We ran PW91 on AlCu2Se2 [I4/mmm, #139] and found that its DOS within ~0.2 eV of EF is 0.437 states/eV per atom.
When PtPdSi2 [P21/m] is calculated with PW91, the DOS within ~0.2 eV of EF is 0.237 states/eV per atom.
We ran DFT-r2SCAN on Na2GeS3 [Cmc21, #36] (remark: doubtful) and found that its electron effective mass is 0.54 mₑ.
We ran DFT-PBE on CdCaLi4Ge2 [R-3m, #166] and found that its computed band gap is 0.00 eV.
We ran DFT-PBEsol on VRuO4 [P21/c, #14] (-2% biaxial strain in the (001) plane) and found that its computed band gap is 0.00 eV.
We ran DFT-PBEsol on TiHfSr2O6 [P4/mmm, #123] (+1% uniaxial strain along [100]) (remark: doubtful) and found that its harmonic mean of the directional hole effective masses is 1.222 mₑ.
When a 2D sheet of Sb2STe2 (+1.5% biaxial strain in its plane) is calculated with PBE+D3, the minimum optical phonon frequency ω_min at the Γ point (imaginary modes negative) is 32.03 cm⁻¹.
When a sheet of InTe (on the lattice of InSe) is calculated with DFT-PBE, the VBM depth below vacuum is 4.98 eV.
We ran PW91 on Nb2TaCO2 [Cm, #8] (+1.5% uniaxial strain along [010], other dimensions held) and found that its DOS within ~0.2 eV of EF is 0.525 states/eV per atom.
When Sc2YN3 [P-3m1, #164] is calculated with DFT-PBE (remark: doubtful: the k-mesh, or the interpolation on it, may be too coarse; without LO-TO splitting), the highest phonon wavenumber at q = 0 (without LO–TO splitting) is 600 cm⁻¹.
We ran DFT-PBEsol on Zn2SSe [I212121, #24] and found that its V/N is 20.8 Å³ per atom.
We ran DFT-r2SCAN on CoPdTi2Si4 [Pm, #6] (at 3 GPa) and found that its DOS within ~0.2 eV of EF is 0.457 states/eV per atom.
We ran DFT-PBEsol on zinc-blende ZnS (+1% biaxial strain in the (111) plane, other dimensions held) and found that its strain energy per atom is 2.106 meV atom⁻¹ and its mean in-plane stress σ∥ (positive = tensile) is 1.732 GPa.
When La3YO6 [Pm] (-1.5% biaxial strain in the (001) plane, other dimensions held) is calculated with DFT-PBEsol, the computed lowest direct band-gap energy E_dir is 3.900 eV.
When paraelectric lithium tantalate (-1% uniaxial strain along [0001]) is calculated with DFT-PBEsol, the a is 5.199 Å, the c lattice constant is 13.53 Å, the density ρ is 7.423 g/cm^3, the mean nearest-neighbor separation is 1.974 Å, the shortest center-to-vertex distance in the Ta coordination polyhedron is 1.979 Å and the distance from Ta to its farthest first-shell neighbor is 1.979 Å. Measurements on unstrained LiTaO3 (trigonal, R-3c) find a = 5.22, c = 13.763 Å. Measurements on unstrained LiTaO3 (trigonal, R3c) find a density of 7.454 g/cm³ (298 K, X-ray density).
When AlTa4Te4Se4 [F-43m, #216] is calculated with LAK (remark: doubtful: it includes the strain energy of another functional's geometry), the enthalpy of formation is -0.61 eV/atom.